Computed values

RPBE on rescaled r2SCAN geometries predicts that the Al-F pair (Al on Ru's site and F off-centre on a vacant Ru site) in hexagonal Ru in P63/mmc (cell with 96 lattice sites, actual separation 1.83 Å, nominal site separation 2.71 Å, 3 bridging host atoms, F 4-fold coordinated to Ru) (remark: the same calculation in r2SCAN missed its lab check on indium's pairs in Cu and Ag; may include binding to the vacancy beside F; the interaction reaches far, so further shells and periodic images may matter) has a pair binding energy (positive when binding is favorable) of 0.668 eV.